DFT results

Calculations on the third intermediate in the aqueous cleavage of the Si-N bond of Si(NH2)2-NH in the ring Si(NH2)2NH(SiH2NH)3 (a cluster model of silicon nitride) by water (helped by H3PO4) (3 further explicit waters, etchant at 1 mol/L, associative path; at this point: adduct) with B3LYP-D4/C-PCM yield a Si–N distance to the leaving group of 1.786 Å.

With B3LYP-D4/C-PCM, we obtain for the first intermediate of Si-N bond cleavage by H3PO4 in the silicon nitride cluster model SiF3-N(SiH3)2 in water (1 further explicit water, etchant at 1 mol/L, associative path; at this point: adduct) a Si–N distance to the leaving group of 1.721 Å, a length of the new Si-O bond of 1.844 Å and a ∠(new bond, bond to LG) of 90 deg.

With B3LYP-D4/C-PCM, we obtain for the first transition state in the aqueous cleavage of the Si-N bond of Si(CH2SiH3)(OH)2-NHSiH3 (a cluster model of SiCN) by two HF (3 further explicit waters, etchant at 1 mol/L, its parts already together, associative path; at this point: Si-F forms) a Si–N distance to the leaving group of 1.860 Å, an imaginary frequency magnitude of 94 cm⁻¹, a silicon–fluorine separation along the forming bond of 2.493 Å and an angle of the bond being formed to the leaving-group bond of 169 deg.

With B3LYP-D4/C-PCM, we obtain for the first transition state in the aqueous cleavage of the Si-N bond of Si(NH2)2(OH)-NHSiH3 (a cluster model of silicon nitride) by H3PO4 (4 further explicit waters, etchant at 1 mol/L, associative path; at this point: Si-O forms) (remark: the vibrations don't confirm a saddle) a Si–N distance to the leaving group of 1.699 Å, an imaginary frequency magnitude of 19 cm⁻¹, a silicon–oxygen separation along the forming bond of 2.779 Å and an angle of the bond being formed to the leaving-group bond of 79 deg.

Calculations on the third intermediate in the aqueous cleavage of the Si-N bond of Si(NH2)2F-N(SiH3)2 (a cluster model of silicon nitride) by HO2⁻ (keeping its O-O bond) (3 further explicit waters, etchant at 1 mol/L, associative path; at this point: adduct) with B3LYP-D4/C-PCM yield a Si–N distance to the leaving group of 1.842 Å.

Calculations on intermediate IM1 of aqueous-phase Si-N bond hydrolysis facilitated by H3PO4 in the Si3N4 model cluster SiF3-NHSi(NH2)3 (3 further explicit waters, etchant at 1 mol/L, associative path; at this point: adduct) with B3LYP-D4/C-PCM yield a Si–N distance to the leaving group of 1.714 Å, a length of the new Si-O bond of 1.844 Å and a ∠(new bond, bond to LG) of 89 deg.

Calculations on the third transition state in the aqueous cleavage of the Si-N bond of Si(OH)3-NHSi(OH)3 (a cluster model of silicon nitride) by HO2⁻ (keeping its O-O bond) (3 further explicit waters, etchant at 1 mol/L, associative path; at this point: Si-N breaks) with B3LYP-D4/C-PCM yield a Si–N distance to the leaving group of 2.379 Å and an imaginary frequency magnitude of 165 cm⁻¹.

Calculations on the second intermediate in the aqueous cleavage of the Si-N bond of SiF3-NHSi(NH2)3 (a cluster model of silicon nitride) by H3PO4 (3 further explicit waters, etchant at 1 mol/L, associative path; at this point: adduct) with B3LYP-D4/C-PCM yield a Si–N distance to the leaving group of 1.973 Å, a length of the new Si-O bond of 1.644 Å and a ∠(new bond, bond to LG) of 87 deg.

Calculations on the first transition state in the aqueous cleavage of the Si-N bond of Si(NH2)2(OH)-N(SiH3)2 (a cluster model of silicon nitride) by HO2⁻ (keeping its O-O bond) (3 further explicit waters, etchant at 1 mol/L, associative path; at this point: Si-O forms) with B3LYP-D4/C-PCM yield a Si–N distance to the leaving group of 1.740 Å, an imaginary frequency magnitude of 106 cm⁻¹, a silicon–oxygen separation along the forming bond of 2.638 Å and an angle of the bond being formed to the leaving-group bond of 87 deg.

With ωB97X-D3(BJ), we obtain for the protonolysis reaction Si(CH3)(NH2)3(g) + NH3(g) → Si(NH2)4(g) + CH4(g) a Si-N bond length in the first product (bond formed by the reaction) of 1.72 Å, a Mayer's bond order for the new silicon-nitrogen bond in the first-listed product of 1.18, a Hirshfeld partial charge on the Si atom of the first product of 0.46 e, an interatomic distance R(H-C) of the newly created bond in the second product of 1.10 Å and a second-product Mayer bond order for the newly created H–C bond of 1.00.

With B3LYP-D4/C-PCM, we obtain for the first transition state in the aqueous cleavage of the Si-N bond of Si(OH)3-NHSiH3 (a cluster model of silicon nitride) by acid hydrolysis with H3O⁺ (6 further explicit waters, etchant at 1 mol/L, associative path; at this point: Si-O forms) a Si–N distance to the leaving group of 1.891 Å, an imaginary frequency magnitude of 124 cm⁻¹, a silicon–oxygen separation along the forming bond of 2.247 Å and an angle of the bond being formed to the leaving-group bond of 175 deg.

Calculations on the third stable intermediate on the aqueous HF2⁻ pathway for Si-N bond breaking in Si(NHSiH3)(OH)2-NHSiH3 as a cluster model of silicon nitride (3 further explicit waters, etchant at 1 mol/L, associative path; at this point: adduct) with B3LYP-D4/C-PCM yield a Si–N distance to the leaving group of 2.044 Å, a length of the new Si-F bond of 1.710 Å and a ∠(new bond, bond to LG) of 177 deg.

With B3LYP-D4/C-PCM, we obtain for the first transition state in the aqueous cleavage of the Si-N bond of SiF3-N(SiH3)2 (a cluster model of silicon nitride) by water (1 further explicit water, in pure water, associative path; at this point: Si-O forms) (remark: the vibrations don't confirm a saddle) a Si–N distance to the leaving group of 1.682 Å, an imaginary frequency magnitude of 24 cm⁻¹, a silicon–oxygen separation along the forming bond of 2.729 Å and an angle of the bond being formed to the leaving-group bond of 80 deg.

With B3LYP-D4/C-PCM, we obtain for the intermediate in the aqueous cleavage of the Si-N bond of SiF3-NHSiH3 (a cluster model of silicon nitride) by water (no further explicit waters, etchant at 1 mol/L, associative path; at this point: adduct) a Si–N distance to the leaving group of 1.963 Å, a length of the new Si-O bond of 1.648 Å and a ∠(new bond, bond to LG) of 86 deg.

Calculations on the first transition state in the aqueous cleavage of the Si-N bond of Si(OSiH3)2(NH2)-NHSiH3 (a cluster model of silicon oxynitride) by two HF (3 further explicit waters, etchant at 1 mol/L, its parts already together, associative path; at this point: Si-F forms and H transfer) with B3LYP-D4/C-PCM yield a Si–N distance to the leaving group of 1.695 Å, an imaginary frequency magnitude of 135 cm⁻¹, a silicon–fluorine separation along the forming bond of 2.238 Å and an angle of the bond being formed to the leaving-group bond of 81 deg.

Calculations on the third intermediate in the aqueous cleavage of the Si-N bond of Si(NH2)3-NH2 (a cluster model of silicon nitride) by F⁻ (3 further explicit waters, etchant at 1 mol/L, associative path; at this point: adduct) with B3LYP-D4/C-PCM yield a Si–N distance to the leaving group of 2.001 Å, a length of the new Si-F bond of 1.732 Å and a ∠(new bond, bond to LG) of 179 deg.

Calculations on the second transition state in the aqueous cleavage of the Si-N bond of Si(NH2)2(OH)-NHSiH3 (a cluster model of silicon nitride) by water (1 further explicit water, in pure water, associative path; at this point: H transfer) with B3LYP-D4/C-PCM yield a Si–N distance to the leaving group of 1.924 Å and an imaginary frequency magnitude of 439 cm⁻¹.

With B3LYP-D4/C-PCM, we obtain for the first transition state for breaking the Si-N bond between Si(NH2)2(OH) and NHSiH3 in a SiN cluster model by F⁻ in aqueous solution (6 further explicit waters, etchant at 1 mol/L, associative path; at this point: Si-F forms) a Si–N distance to the leaving group of 1.733 Å, an imaginary frequency magnitude of 112 cm⁻¹, a silicon–fluorine separation along the forming bond of 2.153 Å and an angle of the bond being formed to the leaving-group bond of 83 deg.

Calculations on the first transition state for breaking the Si-N bond between SiF3 and NHSiH3 in a SiN cluster model by F⁻ in aqueous solution (6 further explicit waters, etchant at 1 mol/L, associative path; at this point: Si-F forms) with B3LYP-D4/C-PCM yield a Si–N distance to the leaving group of 1.661 Å, an imaginary frequency magnitude of 36 cm⁻¹, a silicon–fluorine separation along the forming bond of 3.209 Å and an angle of the bond being formed to the leaving-group bond of 62 deg.

Calculations on the first intermediate in the aqueous cleavage of the Si-N bond of Si(NH2)F2-N(SiH3)2 (a cluster model of silicon nitride) by OH⁻ with N(CH3)4⁺ (3 further explicit waters, etchant at 1 mol/L, its parts already together, associative path; at this point: adduct) with B3LYP-D4/C-PCM yield a Si–N distance to the leaving group of 1.762 Å, a length of the new Si-O bond of 1.692 Å and a ∠(new bond, bond to LG) of 117 deg.

Calculations on the second intermediate in the aqueous cleavage of the Si-N bond of SiF3-NHBH2 (a cluster model of SiBN) by F⁻ (3 further explicit waters, etchant at 1 mol/L, associative path; at this point: adduct) with B3LYP-D4/C-PCM yield a Si–N distance to the leaving group of 1.803 Å, a length of the new Si-O bond of 1.976 Å and a ∠(new bond, bond to LG) of 179 deg.

Calculations on the first transition state in the aqueous cleavage of the Si-N bond of Si(NH2)2(OH)-NH2 (a cluster model of silicon nitride) by two HF (3 further explicit waters, etchant at 1 mol/L, its parts already together, associative path; at this point: Si-F forms) with B3LYP-D4/C-PCM yield a Si–N distance to the leaving group of 1.846 Å, an imaginary frequency magnitude of 100 cm⁻¹, a silicon–fluorine separation along the forming bond of 2.560 Å and an angle of the bond being formed to the leaving-group bond of 175 deg.

Calculations on the first transition state in the aqueous cleavage of the Si-N bond of Si(NHSiH3)(OH)2-NHSiH3 (a cluster model of silicon nitride) by two HF (3 further explicit waters, etchant at 1 mol/L, its parts already together, associative path; at this point: Si-F forms) with B3LYP-D4/C-PCM yield a Si–N distance to the leaving group of 1.697 Å, an imaginary frequency magnitude of 140 cm⁻¹, a silicon–fluorine separation along the forming bond of 2.285 Å and an angle of the bond being formed to the leaving-group bond of 82 deg.

With B3LYP-D4/C-PCM, we obtain for the initial intermediate in the rupture of the Si-N bond of Si(NH2)2(OH)-NHSiH3, a molecular model of silicon nitride, by the OH⁻ anion in water (6 further explicit waters, etchant at 1 mol/L, associative path; at this point: adduct) a Si–N distance to the leaving group of 1.779 Å.